DFT results

At the PBE+D3(BJ) level, TiSn2S4Se2 in P-3m1 (biaxially strained by +1.6% in the (0001) plane) shows a mean atomic volume of 22.6 Å3/atom. At the MACE-MPA-0 (machine-learned potential) level, Fe2Ni in P-3m1 shows a formation enthalpy of 0.06 eV per atom. At the PBE level, caesium lead triiodide in Pm-3m (lattice fixed to that of CsPbBr3) shows a mh* (harmonic average over directions) of 0.062 mₑ. According to EAM (force field), Mo6Cu7 in R-3m has a c44 of 51.63 GPa, a ν (Hill average) of 0.315, an aggregate compressional wave velocity VP of 5.182 km/s, a transverse acoustic velocity vT in polycrystalline form of 2.694 km/s and a Debye temperature from elastic wave velocities of 372.5 K. At the PBEsol level, VMoC2 in P4/mmm (lattice fixed to that of TaMoC2) shows a DOS near EF (about ±0.2 eV) of 0.674 states/eV per atom and a mean Fermi velocity ⟨vF⟩ of 4.631 10⁵ m/s. According to MACE-MPA-0 (machine-learned potential), Ti2Sb in I4/mmm has a formation enthalpy of -0.48 eV per atom. At the MACE-MPA-0 (machine-learned potential) level, sodium lanthanum titanate in P4/mmm (remark: without LO-TO splitting) shows a top zone-centre optical mode of 781 cm⁻¹. According to LAK, PtNi3Ge4 in P4/mmm (pressurized to 15 GPa) has a DOS near EF (about ±0.2 eV) of 0.400 states/eV per atom. According to TPSS, LaPtGe in I41md has a DOS near EF (about ±0.2 eV) of 0.631 states/eV per atom. According to PBEsol, WTiC2 in Pmm2 has a mean atomic volume of 10.4 Å3/atom. At the PBEsol level, Ga4As3Sb in Pmm2 shows a Debye temperature from elastic wave velocities of 304.7 K. At the PBEsol level, a sheet of gallium monoselenide shows a formation enthalpy of -0.54 eV per atom. At the PBE level, Ge3Sn3N8 in P-6 shows a computed smallest direct gap of 0.553 eV. According to LDA, titanium orthosilicate in P-6m2 (under uniaxial strain of +3% in the [1-100] direction) (remark: doubtful) has a mh* (harmonic average over directions) of 1.660 mₑ. At the PBEsol level, Hf4TiCN4 in R3m (-3% biaxial strain in the (0001) plane) shows a DOS near EF (about ±0.2 eV) of 0.291 states/eV per atom, a strain energy of 33.83 meV/atom and an avg. in-plane stress (+ = tension) of -16.76 GPa. According to PET-OMAD-S (machine-learned potential), Sc6CdB2Sb in P4/mmm (remark: without LO-TO splitting) has a top zone-centre optical mode of 505 cm⁻¹.